Calculated properties

amorphous InGaZnO4 cooled from the melt at 3 K/ps, In atom (bonded to 6 O; 2.78 Å from the defect) at interstitial H (charge +1; as a hydroxyl; nearest metals Zn at 2.4 Å, In at 2.6 Å, In at 2.7 Å, In at 2.8 Å and In at 2.8 Å) by HSE06 on r2SCAN geometries (remark: such values missed their lab check, which had only other elements; a learned potential made the glass) → quadrupole coupling C_Q of ¹¹⁵In -136 MHz
SiH3SiH2_ads on molybdenum (321) by optB88-vdW//rev-vdW-DF2 (remark: the same calculation in rev-vdW-DF2 missed its lab check; an adsorbate has partly split; some starts fell apart, so it may be short-lived) → formation energy (against SiH4(g) and H2(g)) -3.03 eV
a Ge dangling bond (backed by three O) near the interface of GeO2 on Ge(001), 3.7 Å into the amorphous GeO2 from interface 2, total charge 0, reaction: Ge• + NH3 → Ge-NH2 + H by HSE06 hybrid DFT (remark: one path at one site in one model; the bonds that change differ from those named; an end point may not be fully relaxed; not checked against measurements) → energy of the transition state relative to the neutral dangling bond alone and NH3 in the gas 1.48 eV
amorphous HfO2 on amorphous In3GaZn2O8, O atom (bonded to 1 Ga at 1.80 Å, 1 Zn at 1.95 Å and 1 In at 2.14 Å; 3.0 Å from the defect's centre; 1.7 Å into the amorphous In3GaZn2O8 from the interface) at an O vacancy with added F (charge +1; 0.6 Å into the amorphous In3GaZn2O8 from the interface) in a stack by HSE06 ΔSCF (remark: atoms' shifts narrowly missed their lab check; one small model of the interface; includes a wider rearrangement of the stack) → core-level O 1s binding-energy shift (relative to the mean line inside the amorphous In3GaZn2O8 without the defect) 0.30 eV
elemental ruthenium (Ru) [P63/mmc], foreign Ag atom on the (0001) crystal face, dense-packed B step with triangular microfacets, non-reconstructed (01-19) vicinal with an A-B-A-B step sequence and 10.5 Å mean step spacing, Ag_Ru substitution at the step edge, one every 8.1 Å of step by DFT (PBEsol) → height above the unrelaxed step edge 0.18 Å, offset from the unrelaxed step edge towards the lower terrace 0.07 Å, shortest Ag-Ru distance 2.78 Å
gaseous Mo(CO)2(PH3), name: dicarbonyl(phosphine)molybdenum by ωB97M-V//ωB97X-D3(BJ) (remark: not checked against measurements) → vertical ionization energy 7.21 eV, vertical electron affinity 0.76 eV, adiabatic electron affinity 0.81 eV, anion vertical detachment energy 0.85 eV
c-elemental silicon, Mg_i defect, charge state +2, free-carrier scattering neglected by r2SCAN + T-matrix and Boltzmann transport (remark: this method missed its lab check on dopants that give free carriers) → lattice thermal conductivity at 300 K (1e17 defects/cm³) 165 W/(m K), lattice thermal conductivity at 300 K (1e18 defects/cm³) 164 W/(m K), lattice thermal conductivity at 300 K (1e19 defects/cm³) 155 W/(m K), lattice thermal conductivity at 300 K (1e20 defects/cm³) 115 W/(m K), lattice thermal conductivity at 300 K (1e21 defects/cm³) 58.1 W/(m K)
clean (0001) surface of cobalt in comparison with amorphous SiO2 bearing 4.1 OH per square nanometer, initial uptake of MoCl5 after the inhibitor aniline (100 Pa; a layer with a one-molecule gap in each cell wherever it stays), P_prec = 10 Pa by transition-state theory on optB88-vdW//r2SCAN+rVV10 (no better than guessing on published processes) (remark: r2SCAN+rVV10 missed its lab check on sticking probabilities; first steps on ideal surfaces, not a film's selectivity; one patch of a glass that a learned potential made; the slab has a lower form; this approach missed its lab check on selectivity; uptake on Co(0001) may be too high; uptake on SiO2 may be too low) → log10 of the uptake rate on Co(0001) over that on SiO2 (250 °C) 0.0, log10 of the uptake rate on Co(0001) over that on SiO2 (400 °C) 0.4, log10 of the uptake rate on Co(0001) over that on SiO2 (550 °C) 1.0